Formula  Symmetry  Theory  Result
GaPd9Sn2  No. 123  r²SCAN  plasma frequency 3.63 eV; rms Fermi velocity 3.44 ×10⁵ m/s; resistivity times mean free path 14.9 ×10⁻¹⁶ Ω m²; lowest plasma frequency 3.58 eV; highest plasma frequency 3.65 eV; resistivity times mean free path along best axis 14.9 ×10⁻¹⁶ Ω m²
F8Mn3  No. 9  r2SCAN+U+rVV10  mean Bader basin volume (Mn) 9.0 Å³; mean Bader basin volume (F) 14.4 Å³
La3MoN5  I4/mcm  r²SCAN  elastic constant (C11) 207 GPa; elastic constant (C12) 65.7 GPa; elastic constant (C13) 94.9 GPa; elastic constant (C33) 242 GPa; elastic constant (C44) 75.7 GPa; elastic constant (C66) 51.4 GPa
C16H12BrNO5S  No. 2  r2SCAN+rVV10  distance to the next valence band 0.06 eV
Nb15W  No. 65  r²SCAN  states at the Fermi level per eV per atom of its element (Nb 4d) 1.13; states at the Fermi level per eV per atom of its element (W 5d) 0.75
As2KRbSn2  No. 156  r2SCAN+rVV10  hole mass (in the ab plane) 1.5 m_e; hole mass (along c) 0.16 m_e
Sr2LaPt4Ga3  P-4m2  r²SCAN  reflectance (450 nm) 41 %; reflectance (550 nm) 51 %; reflectance (633 nm) 51 %; reflectance (650 nm) 50 %
Sr2NiRh4Sn3  P-4m2  r²SCAN  magnetic moment 0.00 μB per atom
Cl8Sc5  No. 12  r2SCAN+rVV10  elastic constant (C46) 1.5 GPa
Ag4BiSb  F-43m  r²SCAN  interband ε2 (3 eV) 15; interband ε2 (5 eV) 4.6
Mg5O30Ti13  No. 8  r2SCAN+U  elastic constant (C46) 2.4 GPa
CuO3Sr2  No. 71  r²SCAN  shear modulus 60.7 GPa; Young's modulus 153 GPa; Poisson ratio 0.26; density 5.48 g/cm³; hydrostatic bulk modulus 106 GPa; universal anisotropy index 0.28